Computed values

monoclinic Mg2Hg4SeS5 in Cm, no. 8 by rSCAN (remark: doubtful: it includes the strain energy of another functional's geometry) => mixing energy relative to MgHg2S3 and MgHg2Se3 in the Imm2 structure 7.332 meV atom⁻¹